Computed values

According to r²SCAN shifted to the HSE06 gap, Cs3Ca2H7 (I4/mmm) has an onset of direct absorption at 1 per μm of 4.10 eV, a computed onset above band gap of 0.00 eV, an onset of direct absorption at 10 per μm of 4.75 eV, a direct absorption at 589 nm of 0.00 per μm and an efficiency of an ideal solar cell 0.5 μm thick by direct absorption of 0.0 %.